* TiNiCu(110) (I4mm), 6.6 Å thick film: DFT-PBE work function 4.46 eV
* HAl5O8 (P63mc), Si substituting for Al (site 1 of 3), 1 in 10: r2SCAN+rVV10 computed widest gap near the Fermi level 3.430 eV, computed gap between filled and empty levels 0.613 eV